Calculated properties

TiWC (P3m1, #156), 2.5 GPa; DFT (PBEsol); lattice constant a 2.974 angstrom; c-axis lattice parameter 4.777 angstrom; ρ_calc 11.06 g/cm^3; mean NN distance 2.099 angstrom; shortest W–neighbor distance in the first coordination shell 2.114 angstrom; longest W–neighbour distance in the first coordination sphere 2.114 angstrom
ordered CdS0.5Se0.5 (Pmn21, #31); DFT-LDA; cell volume per atom 25.3 A^3/atom
Ba3CoIrO6 (C2/c); PBE+U; maximum atom-resolved spin moment 2.650 μ_B
La2CF (R-3m); PBE+D3(BJ); density of states within about 0.2 eV of the Fermi energy 0.334 states/eV per atom; mean carrier speed at the Fermi energy 6.066 10⁵ m/s